At the DFT (r2SCAN) level, a Zr dopant on an Al site (ZrAl) in wurtzite AlN (net spin 0 μB at charge +1 and 1 μB at charge 0) (remark: such values missed their lab check) shows a relaxation energy in charge state +1, from the equilibrium geometry of charge state 0 of 0.78 eV, a S (q = +1, from the q = 0 geometry) of 16, an effective harmonic phonon energy of the q = +1 potential energy curve in the +1/0 configuration coordinate diagram of 41 meV, a relaxation energy in charge state 0, from the equilibrium geometry of charge state +1 of 0.73 eV, a S (q = 0, from the q = +1 geometry) of 16 and an effective harmonic phonon energy of the q = 0 potential energy curve in the +1/0 configuration coordinate diagram of 39 meV. At the HSE06//r2SCAN+rVV10 level, the removal of one surface atom as HfBr4(g) on restructured clean m-HfO2(001) after substituting 2 Br for each of 5.7 O atoms per nm² (1.05 nm² cell) (remark: not checked against measurements; a rebuilt layer, which a real surface needn't reach; an upper bound) shows a minimum removal energy over the sites sampled, any ligands coming from the surface of 1.23 eV. At the transition-state theory on r2SCAN+rVV10 level, the reaction [C4H10N]* + MoCl5 → Cl* + [C4H10N]MoCl4 at a full inhibitor layer of butylamine (bound by BuNH2 → C4H10N* + ½ H2; 6.1 per nm²) on bare W(110) (1.48 nm² cell, gas at 10 Pa) (remark: not checked against measurements; each molecule is taken to wait as the bound ion; from a constrained structure, not a true saddle; other bonds change too; the top may be a constrained point on the way into the layer; with estimated vibrations) shows a log k_b (base 10, backward reaction, s⁻¹) at 400 °C of 6.3. According to ωB97M-V//ωB97X-D3(BJ), the gas-phase dissociation Rh(hfac)(C2H4)2⁺ → Rh(hfac)(C2H4) + C2H4⁺ (hfac: hexafluoroacetylacetonato) (remark: not checked against measurements) has an energy of dissociation at 0 K of 4.12 eV. According to r2SCAN+rVV10, a shorted capacitor of wurtzite GaN (0001) between N-ended HfN(111) electrodes (8 cation planes thick, rock-salt HfN strained to fit the film, abrupt single-domain model) (remark: not checked against measurements; an electrode reconstructed; a band edge is near the Fermi level in r2SCAN+rVV10, so carriers may spill into the film) has an out-of-plane polarization P_z of the film's central structure, evaluated at zero field with the nonpolar layered hexagonal phase as the reference of 134.8 μC/cm². According to rev-vdW-DF2 on r2SCAN+rVV10 geometries, a single Ag atom on free-standing graphene with a 3-atom vacancy cluster (trivacancy) (remark: not checked against measurements; leaving the opening costs more) has a through-plane migration barrier across the sheet from the deepest site of 0.78 eV. At the hybrid DFT (HSE06) level, a Ta dopant on a Ga site (TaGa) in zinc-blende AsGa (F-43m) (neutral, 2 unpaired electrons) (remark: from a small supercell, whose images affect the defect strongly) shows a separation between the tantalum atom and each of its 4 nearest arsenic atoms of 2.52 angstrom and a Ta–As bond-stretching force constant (4 nearest As neighbours) of 9.4 eV/Å². At the DFT (r2SCAN) level, a Ga atom (bonded to 5 O at 1.85 to 2.08 Å) in amorphous Ga-Zn oxide (Ga:Zn = 2:1) (defect-free, quenched sample 1) (remark: such values missed their lab check; a learned potential made the glass) shows a ⁷¹Ga C_Q of 15.3 MHz and a quadrupole asymmetry parameter η of 0.67.